Q: What does revTPSS give for ordered Sn₀.₇₅Ge₀.₂₅Te (#38)?
A: The average DOS within approximately ±0.4 eV of the Fermi level is 0.261 states/eV per atom.